According to r2SCAN meta-GGA, Er2O2(CN2) (P-3m1) (remark: 4f moments left out) has a magnetic moment per atom of 0.0 Bohr magnetons per atom. At the r2SCAN meta-GGA level, KTlI2 (I41/amd) shows a magnetic moment per atom of 0.0 Bohr magnetons per atom. According to r2SCAN meta-GGA, ScB2O4F (Amm2) has a magnetic moment per atom of 0.0 Bohr magnetons per atom. According to r2SCAN meta-GGA, the potassium barium lanthanum iodide KBaLaI6 (Fdd2) has a magnetic moment per atom of 0.0 Bohr magnetons per atom. At the r2SCAN meta-GGA level, the titanium iron silicide Ti3Fe9Si4 (P4/mmm) shows a magnetic moment per atom of 0.3 Bohr magnetons per atom. According to r2SCAN meta-GGA, TlNi2SbTe2 (P6_3/mmc) has a magnetic moment per atom of 0.0 Bohr magnetons per atom. According to r2SCAN meta-GGA, ε-Cu3Sb has a magnetic moment per atom of 0.0 Bohr magnetons per atom. At the r2SCAN meta-GGA level, IrO3 (R-3c) shows a magnetic moment per atom of 0.0 Bohr magnetons per atom. According to r2SCAN+U+rVV10, MnThI6 (R3) has a magnetic moment per atom of 0.0 Bohr magnetons per atom. According to r2SCAN meta-GGA, BaCaTc2O6 (I4/mcm) has a magnetic moment per atom of 0.0 Bohr magnetons per atom. At the r2SCAN meta-GGA level, NaAlSiO4 (P-6) shows a magnetic moment per atom of 0.0 Bohr magnetons per atom. According to GGA-PBE, CsIO3 (R3m) has a magnetic moment per atom of 0.0 Bohr magnetons per atom. At the r2SCAN meta-GGA level, the Ti-Mn-Sn compound TiMnSn4 (P4/nbm) shows a magnetic moment per atom of 0.2 Bohr magnetons per atom. According to r2SCAN+rVV10, BiInSe3 (Cmc21) has a magnetic moment per atom of 0.0 Bohr magnetons per atom. At the r2SCAN meta-GGA level, the calcium scandium thorium oxide CaSc2ThO6 (P2_1/m) shows a magnetic moment per atom of 0.0 Bohr magnetons per atom. At the r2SCAN meta-GGA level, the lithium neptunium fluoride LiNpF6 (Fm-3m) (remark: the magnetic order is undecided) shows a magnetic moment per atom of 0.2 Bohr magnetons per atom. At the HSE06 hybrid DFT level, LiLuTeSe (R3m) shows a magnetic moment per atom of 0.0 Bohr magnetons per atom. At the r2SCAN meta-GGA level, NaMnTiF6 (P321) (remark: the magnetic order is undecided) shows a magnetic moment per atom of 0.1 Bohr magnetons per atom. At the GGA-PBE level, SrPdTe (P63/mmc) shows a magnetic moment per atom of 0.0 Bohr magnetons per atom. According to r2SCAN+U+rVV10, the sodium vanadium bromide NaVBr3 (R3c) has a magnetic moment per atom of 0.6 Bohr magnetons per atom. According to r2SCAN+rVV10, MnSnSe2Cl (C2/m) has a magnetic moment per atom of 0.8 Bohr magnetons per atom. At the HSE06 hybrid DFT level, AlBO3 (P2_1/c) shows a magnetic moment per atom of 0.0 Bohr magnetons per atom. At the r2SCAN meta-GGA level, the lithium titanium oxide Li3Ti4O9 (Cm) shows a magnetic moment per atom of 0.0 Bohr magnetons per atom. At the GGA-PBE level, the Sc-Ir-Zn compound ScIrZn2 (F-43m) shows a magnetic moment per atom of 0.0 Bohr magnetons per atom.